uncovered (0001) face of ruthenium, surface Ru atom (bonded to 9 Ru, and to Cl of the adsorbate; level with the adsorbate-free surface's top heavy atom; one of 3 alike) beside intact adsorbed SiHCl3, θ = 0.99 nm⁻²; RPBE ΔSCF on r2SCAN+rVV10 geometries (remark: its lab check passed, but had no case like this; at best metastable, as a reacted form is lower); Fermi-referenced Ru 3d5/2 XPS binding energy calibrated to a single measured peak: 279.67 eV; ruthenium 3d5/2 core-electron binding energy shift (ΔCEBE) from the same level in the substrate: -0.32 eV